O-vacancy defect near the SiO2–4H-SiC(1-100) interface, 1.2 Å deep in the a-SiO2 layer measured from interface 2, bonded to 2 Si; HSE (remark: one site in one model; a metastable level; this method missed its lab check); thermodynamic transition level ε(+2/+1) relative to the 4H-SiC valence band maximum 0.22 eV; +2/+1 transition level below the CBM of 4H-SiC 2.91 eV; Fermi level above the amorphous SiO2 VBM at which charge states +2 and +1 have equal formation energy 2.69 eV; (+2/+1) charge transition level below the CBM of amorphous SiO2 4.78 eV; thermodynamic transition level ε(+1/0) relative to the 4H-SiC valence band maximum 0.07 eV; +1/0 transition level below the CBM of 4H-SiC 3.07 eV